Compound; Symmetry; System; Theory; Remark; E_form [eV/atom]
Hg1 Se1 Sn1 Te1; P4/mmm; -; DFT-LDA; doubtful: it includes the strain energy of another functional's geometry; -0.23
As1 Cs1 La1; Imm2; -; PET-OMat-S (machine-learned potential); -; -0.37
C3 Lu2 Mo2; C2/m; -; DFT (r2SCAN); -; -0.50
1T-niobium diselenide; -; -; HSE06+D3(BJ); -; -0.93
FeGa6Ge2; P-62m; -; DFT (r2SCAN); -; 0.15
ordered Mg0.4Cd0.6S; I-4m2; -; DFT (PBEsol); -; -0.94
Ir4 Sc3 V1; R-3m; -; DFT (r2SCAN); -; -0.91
Al5 Pd1 Y1; P4/mmm; -; PET-OMAD-S (machine-learned potential); -; -0.53
Sc4AsTeSeS; Imma; Imma order with 100% unlike pairs; MACE-MPA-0 (machine-learned potential); -; -1.52
Cd5 Hg1 Se4 Te2; P3m1; -; PET-OMat-S+D3(BJ) (machine-learned potential); -; -0.40
Ag2 Au1 S2; C2/m; -; PET-OMat-S (machine-learned potential); doubtful: it relaxed to a cell whose proportions differ from the given one's by over 8%; -0.03
Pd1 Pt1 Rh1 Zr1; Pmmm; -; PET-OMat-S (machine-learned potential); -; -0.88
Al5 Ni1 Pd1 Sr1; Imm2; -; DFT (r2SCAN); -; -0.58
In3AlO6; Cmc21; -; rSCAN; doubtful: it includes the strain energy of another functional's geometry; -2.18
Ga2 In2 N7 Sc3; R3m; -; DFT (PBEsol); -; -0.86
Fe4CoAl2; R-3m; -; MACE-MPA-0 (machine-learned potential); -; -0.26